{"compound": "orthorhombic Dy2Ni3Si5(101)", "space_group": "No. 72", "method": "r²SCAN", "remark": "on (101), next to Ni", "activation barrier E_a for CH4(ads) dissociation calculated with the r2SCAN functional [eV]": 1.07, "CH4 dissociation barrier starting from the gas-phase molecule at the r2SCAN level [eV]": 0.826, "CH4 dissociation TS energy (r2SCAN) [eV]": 0.83}
{"compound": "α-strontium aluminate", "method": "r²SCAN", "hydrogenic donor binding energy [meV]": 125.8, "effective Bohr radius of a hydrogenic donor [Å]": 7.1, "static relative permittivity ε_r screening a point charge": 8.7}
{"compound": "Cd4ZnS5", "space_group": "Cmc21", "method": "HSE06", "calculated VBM–CBM gap [eV]": 2.4}
{"compound": "monoclinic Li2Ca3Zn2P4", "space_group": "No. 12", "method": "r2SCAN+rVV10", "shear modulus of elasticity [GPa]": 37, "Young's modulus of elasticity [GPa]": 90}
{"compound": "tetragonal ZnGaAlSe4", "space_group": "No. 82", "method": "an optimally tuned hybrid (PBE-based)", "tuned fraction of short-range exact exchange [%]": 34.6, "spread of the Wannier function used for tuning [Å²]": 2.55}
{"compound": "tetragonal Al2SiS(211)", "space_group": "No. 122", "method": "r²SCAN", "γ_surf [J m-2]": 0.9}
{"compound": "orthorhombic ThGe2 (thorium digermanide)", "space_group": "No. 65", "system": "(041) surface", "method": "r2SCAN+rVV10", "work function φ [eV]": 3.7}
{"compound": "Ga2GeSe", "space_group": "I-42d", "method": "HSE06", "calculated direct gap E_g^dir [eV]": 1.19}
{"compound": "orthorhombic VAu5(010)", "space_group": "No. 65", "method": "RPBE", "ΔE_OOH* (RPBE) [eV]": 4.36}
{"compound": "monoclinic Ba2SrWO6", "space_group": "No. 12", "method": "r2SCAN+rVV10", "net magnetic moment μ [Bohr magnetons per atom]": 0.0}
{"compound": "tetragonal Ti4CO", "space_group": "No. 109", "method": "r²SCAN", "volume per atom [Å^3/atom]": 13}
{"compound": "monoclinic Sn4(CO3)Br6·H2O(010)", "space_group": "No. 11", "method": "HSE06, with the vacuum from r2SCAN+rVV10", "HSE06 electron affinity of the most stable surface [eV]": 3.36}
{"compound": "calcium ferrite-type NaV2O4", "method": "r2SCAN+U", "crystallographic density D_x [g/cm3]": 4.42, "formation energy with respect to competing phases [meV per atom]": -4}
{"compound": "CaMo2O4", "space_group": "I-4m2", "method": "HSE06, on the structure from r2SCAN, of the electrons alone, at long wavelengths", "birefringence": 0.179, "index of refraction (n)": 2.514}
{"compound": "monoclinic CaMg7Zn56O64", "space_group": "No. 8", "method": "r²SCAN", "formation energy [eV per atom]": -1.8}
{"compound": "cubic PbGe7(310)", "space_group": "No. 215", "method": "LDA", "work function φ [eV]": 4.4}